Computed values

Compound & Space group & Method & Remark & m$_h$* (harmonic average over directions) [mₑ] \\
\hline
Ge3 N16 Si9 & P1, triclinic & DFT-LDA & doubtful & 1.452 \\